[RPBE] Cu3GeS4 (space group I-42m), slab: large (remark: −0.03 eV and −0.61 eV on other faces): energy of adsorption of HCOO (GGA-RPBE) = -0.52 eV